Calculated properties

At the DD-RSH-CAM level, a nitrogen-for-selenium substitution (N_Se) in 2H-Se2W shows a nearest-neighbour distance dNN of N (neighbour: W), charge 0 of 1.99 Å, a N dopant offset from the lattice site at q = 0 of 0.71 Å, a nearest-neighbour distance dNN of N (neighbour: W), charge -1 of 2.01 Å and a N dopant offset from the lattice site at q = -1 of 0.67 Å.